LAK gives Pt2Sn3 (P63/mmc) (r2SCAN structure) a Sharvin conductance per unit area through the (0001) plane of 0.373 ×10¹⁵ S/m², a Sharvin conductance per unit area through the (10-10) plane of 0.558 ×10¹⁵ S/m², a Sharvin conductance per unit area through the (11-20) plane of 0.569 ×10¹⁵ S/m² and a Sharvin conductance per unit area through the (10-11) plane of 0.544 ×10¹⁵ S/m².